Computed values

A silicon substitutional on yttrium adjacent to a silicon substitutional on yttrium in bixbyite Y2O3 (charge +2, C1 symmetry, local vibrational mode: the 7th highest of 8, mainly a stretch of O-Si) was studied in DFT-r2SCAN (remark: its lab check passed, but had no case like this), where its harmonic wavenumber equals 735 cm-1, its harmonic wavenumber (³⁰Si in place of ²⁸Si at both of the defect's Si) equals 730 cm-1 and its harmonic wavenumber (¹⁸O in place of ¹⁶O at an O 1.69 Å from the defect's Si) equals 715 cm-1. The band of the O-H stretch of weakly hydrogen-bonded OH bonded to Si (the lower in wavenumber of 2 such; 3 modes per cell) at the reacting site before the step O-H* + Hf(OMe)4 → O-Hf(OMe)3* + MeOH on alpha-cristobalite SiO2 (101) surface carrying 4.9 × 10¹⁴ single silanols/cm² (1.6 nm² cell) was studied in DFT-PBEsol (remark: such values missed their lab check in r2SCAN+rVV10), where its harmonic wavenumber (intensity-weighted mean) equals 3490 cm-1.